DFT results

According to r²SCAN, Pd$_{8}$Se (space group I4/mmm) has a net magnetization of 0.00 μB/atom.